First-principles data

We ran DFT (r2SCAN) on an In atom (with a share of the trapped electrons; neighbours O at 2.13, 2.15, 2.25 and 2.33 Å; nearest metal In at 2.96 Å; 1.65 Å from the defect) at an O vacancy (charge 0; the missing O was bonded to 3 In; nearest metals In at 1.7 Å, In at 1.9 Å, In at 2.0 Å, Zn at 3.1 Å and Zn at 3.4 Å) in InGaZnO<sub>4</sub> (amorphous, low density, 4.75 g/cm³) (remark: such values missed their lab check, which had only other elements; a learned potential made the glass) and found that its ¹¹⁵In C_Q is -199 MHz and its quadrupole asymmetry parameter η is 0.89.
When an In atom (bonded to 6 O at 2.14 to 2.41 Å) in amorphous In-Ga-Zn oxide (In:Ga:Zn = 1:2:1) (defect-free, quenched sample 2) is calculated with r2SCAN with semicore states (remark: such values missed their lab check, which had only other elements; a learned potential made the glass), the ¹¹⁵In C_Q is 238 MHz.
When an In atom (bonded to 5 O; to 6 O without the defect; 2.62 Å from the defect) at interstitial H (charge -1; as a hydroxyl; nearest metals Zn at 2.4 Å, In at 2.5 Å, In at 2.6 Å, In at 2.9 Å and In at 3.1 Å) in amorphous mixed oxide of indium, gallium and zinc in the atomic proportions 5:1:3 is calculated with DFT (r2SCAN) (remark: such values missed their lab check, which had only other elements; a learned potential made the glass; it may ionize in a larger cell; metals trap two of the electrons, and in HSE06 such forms are almost never as stable as charge +1; includes a lasting rearrangement of the glass), the ¹¹⁵In C_Q is 139 MHz and the quadrupole asymmetry parameter η is 0.73.
When an In atom (bonded to 6 O; 3.90 Å from the defect) at an O vacancy holding two H (charge +2; as one H on metal and a hydroxyl; the missing O was bonded to 4 In; nearest metals In at 2.0 Å, In at 2.3 Å, In at 2.4 Å, In at 3.0 Å and In at 3.7 Å) in amorphous In<sub>2</sub>O<sub>3</sub> is calculated with DFT (r2SCAN) (remark: such values missed their lab check, which had only other elements; a learned potential made the glass), the ¹¹⁵In C_Q is 165 MHz and the quadrupole asymmetry parameter η is 0.53.
We ran LAK on r2SCAN geometries on an In atom (bonded to 6 O at 2.05 to 2.44 Å) in a-In-Ga-O (cation ratio In:Ga = 3:1) (undefected host, quenched structure no. 1) (remark: such values missed their lab check, which had only other elements; a learned potential made the glass) and found that its ¹¹⁵In C_Q is -289 MHz.
When an In atom (bonded to 6 O at 2.12 to 2.40 Å) in amorphous mixed oxide of indium, gallium and zinc in the atomic proportions 10:1:1 (undefected host, quenched structure no. 4) is calculated with DFT (r2SCAN) (remark: such values missed their lab check, which had only other elements; a learned potential made the glass), the ¹¹⁵In C_Q is -189 MHz and the quadrupole asymmetry parameter η is 0.88.
We ran r2SCAN with semicore states on an In atom (bonded to 5 O at 2.09 to 2.24 Å) in amorphous In-Ga-Zn oxide (In:Ga:Zn = 4:2:3) (defect-free, quenched sample 4) (remark: such values missed their lab check, which had only other elements; a learned potential made the glass) and found that its ¹¹⁵In C_Q is -247 MHz.
We ran LAK on r2SCAN geometries on an In atom (bonded to 6 O; 2.89 Å from the defect) at interstitial H (charge -1; as a hydroxyl; nearest metals In at 2.6 Å, In at 2.6 Å, Zn at 2.7 Å, In at 2.7 Å and In at 2.9 Å) in amorphous In-Zn oxide (In:Zn = 1:1) (remark: such values missed their lab check, which had only other elements; a learned potential made the glass; it may ionize in a larger cell; metals trap two of the electrons, and in HSE06 such forms are almost never as stable as charge +1; the sign means little, as η is near 1) and found that its ¹¹⁵In C_Q is 137 MHz.
We ran LAK on r2SCAN geometries on an In atom (bonded to 6 O; 2.43 Å from the defect) at interstitial H (charge -1; as a hydroxyl; nearest metals In at 2.3 Å, In at 2.4 Å, In at 2.4 Å, In at 2.8 Å and In at 2.9 Å) in amorphous mixed oxide of indium, gallium and zinc in the atomic proportions 3:1:2 (remark: such values missed their lab check, which had only other elements; a learned potential made the glass; it may ionize in a larger cell; metals trap two of the electrons, and in HSE06 such forms are almost never as stable as charge +1) and found that its ¹¹⁵In C_Q is -220 MHz.
When an In atom (bonded to 5 O; to 6 O without the defect; 2.88 Å from the defect) at an O vacancy holding one H (charge +1; as H on metal; the missing O was bonded to 4 In; nearest metals In at 1.9 Å, In at 2.2 Å, In at 2.5 Å, Zn at 2.9 Å and In at 2.9 Å) in a-In-Zn-O (cation ratio In:Zn = 1:2) is calculated with LAK on r2SCAN geometries (remark: such values missed their lab check, which had only other elements; a learned potential made the glass), the ¹¹⁵In C_Q is 227 MHz.
When an In atom (bonded to 5 O; 3.82 Å from the defect) at an O vacancy holding one H (charge +1; as H on metal; the missing O was bonded to 1 In, 1 Ga and 1 Zn; nearest metals Ga at 1.6 Å, In at 2.1 Å, Zn at 2.4 Å, Zn at 3.2 Å and Zn at 3.3 Å) in amorphous mixed oxide of indium, gallium and zinc in the atomic proportions 1:1:2 is calculated with HSE06 on r2SCAN geometries (remark: such values missed their lab check, which had only other elements; a learned potential made the glass), the ¹¹⁵In C_Q is 221 MHz.
When an In atom (neighbours O at 2.02, 2.09, 2.21, 2.30, 2.32 and 2.34 Å; nearest metal Ga at 3.04 Å; 2.71 Å from the defect) at interstitial H (charge +1; as a hydroxyl; nearest metals In at 2.3 Å, In at 2.6 Å, In at 2.7 Å, In at 2.7 Å and Ga at 3.0 Å) in amorphous In-Ga-Zn oxide (In:Ga:Zn = 2:2:1) is calculated with DFT (r2SCAN) (remark: such values missed their lab check, which had only other elements; a learned potential made the glass; includes a lasting rearrangement of the glass), the ¹¹⁵In C_Q is -366 MHz and the quadrupole asymmetry parameter η is 0.34.
We ran LAK on r2SCAN geometries on an In atom (bonded to 6 O; 3.07 Å from the defect) at interstitial H (charge -1; as H on metal; nearest metals Zn at 1.6 Å, Zn at 1.9 Å, Zn at 2.8 Å, Zn at 3.0 Å and In at 3.1 Å) in amorphous mixed oxide of indium, gallium and zinc in the atomic proportions 2:1:3 (remark: such values missed their lab check, which had only other elements; a learned potential made the glass; the structure isn't a minimum in HSE06; usually not the lowest form at this charge) and found that its ¹¹⁵In C_Q is -237 MHz.
When an In atom (bonded to 5 O at 2.05 to 2.29 Å) in amorphous In-Ga oxide (In:Ga = 1:1) (defect-free, quenched sample 2) is calculated with r2SCAN with semicore states (remark: such values missed their lab check, which had only other elements; a learned potential made the glass; the sign means little, as η is near 1), the ¹¹⁵In C_Q is 286 MHz.